Computed values

With DFT-r2SCAN, we obtain for In3Ti2Sc4N3 (space group C2/c, no. 15) a resistivity times mean free path along worst axis of 94.9 ×10⁻¹⁶ Ω m².